First-principles data

Ir5In7 (space group I4mm, No. 107) was studied in r2SCAN, where its reflectance (450 nm) equals 47 %, its reflectance (550 nm) equals 51 %, its reflectance (633 nm) equals 56 % and its reflectance (650 nm) equals 58 %.